First-principles data

Compound	Space group	Method	Remark	Total magnetic moment per atom [μB/atom]
Y3AlC3	Pmma	r2SCAN+rVV10	-	0.0
GaRu2O6	P321	r2SCAN meta-GGA	-	0.0
Ti8C3N2	C2/m	DFT (PBEsol)	-	0.0
Ho2Te5	Cmcm	r2SCAN+D4	4f moments left out	0.0
Nb3Zn3C	Fd-3m	r2SCAN meta-GGA	-	0.0
La8RuIr24Al15	Cmm2	r2SCAN meta-GGA	the magnetic order is undecided	0.0
Na4TeO5	P-1	r2SCAN meta-GGA	-	0.0
LaSc15In16O48	R3	r2SCANh	-	0.0